ZnMg₃Ge₂O₈ (space group R-3m, #166) was studied in BLYP, where its mean electronic relative permittivity equals 3.477, its long-wavelength refractive index (mean over directions) equals 1.865 and its birefringence (extraordinary less ordinary index) equals -0.039.
PdSr₃As₄ (space group Immm, #71) (+1.2% (001) biaxial strain) was studied in MACE-MPA-0 (machine-learned potential) (remark: without LO-TO splitting), where its top optical phonon equals 203 cm⁻¹.